Simulation summary

Compound, Case, Functional, Remark, Result
3C-SiC, "point defect Zn(Si), 3C polytype, charge 0, spin 1, about C3v symmetry, nucleus: C with 3 Si at 1.84 Å and 1 Zn at 1.96 Å, 3.36 Å from the atom with the most spin", r²SCAN on HSE06 geometries, in a test radical the isotropic part was over 25% off the all-electron value, "¹³C Fermi contact term a -0.77 MHz; dipolar part of the ¹³C hyperfine interaction, (A∥ − A_iso)/2 -1.28 MHz"
cubic diamond (C), "point defect Li(C), charge -1, spin 1, about Cs symmetry, nucleus: C with 3 C at 1.47 to 1.50 Å and 1 Li at 1.71 Å, 2.84 Å from the atom with the most spin", DD-PBE0 on HSE06 geometries, -, "¹³C Fermi contact term a 29.1 MHz; dipolar part of the ¹³C hyperfine interaction, (A∥ − A_iso)/2 15.5 MHz; Voronoi atomic spin population ρ 0.246 electrons"